Calculated properties

formula, case, functional, remark, core-level Mg 2p3/2 binding-energy shift (relative to the substrate's own line) [eV]
pristine MgO(100), "surface Mg atom (bonded to 5 O; 2.2 Å below the adsorbate-free surface's top heavy atom) beside reacted NF3 (split into FN (on Mg and O) and 2 × F (on Mg)), coverage 0.71 per nm²", HSE06 ΔSCF on r2SCAN+rVV10 geometries, "its lab check passed, but had no case like this; other products may be lower", 0.53